{"compound": "NiCu2W", "space_group": "#123", "method": "r²SCAN", "wavenumber of the lowest-lying optical phonon at the Brillouin zone centre (negative if imaginary) [1/cm]": 78.22}
{"compound": "V5Sc", "space_group": "#65", "system": "same cell size and shape as ScMo5", "method": "r²SCAN", "wavenumber of the lowest-lying optical phonon at the Brillouin zone centre (negative if imaginary) [1/cm]": 47.00}
{"compound": "MoRh2Al", "space_group": "P4/mmm", "method": "GGA-PBEsol", "wavenumber of the lowest-lying optical phonon at the Brillouin zone centre (negative if imaginary) [1/cm]": 144.5, "phonon resistivity ρph perpendicular to c at T = 300 K [μΩ cm]": 9.968, "phonon contribution to the c-axis resistivity at 300 K [μΩ cm]": 7.222, "electron-phonon coupling constant λ": 0.229, "electron mean free path at 300 K [nm]": 20.42}
{"compound": "MoHf2Ta2P5", "space_group": "#187", "method": "GGA-PBEsol", "wavenumber of the lowest-lying optical phonon at the Brillouin zone centre (negative if imaginary) [1/cm]": 76.29, "phonon resistivity ρph perpendicular to c at T = 300 K [μΩ cm]": 59.38, "phonon contribution to the c-axis resistivity at 300 K [μΩ cm]": 354.0, "electron-phonon coupling constant λ": 0.567, "electron mean free path at 300 K [nm]": 2.667}